compound; symmetry; functional; remark; mixing enthalpy with respect to R-3m InGeTe and R-3m InPbTe [meV per atom]
In4PbGe3Te4; Pm, No. 6; vdW-DF3-opt1; doubtful: it includes the strain energy of another functional's geometry; -1.230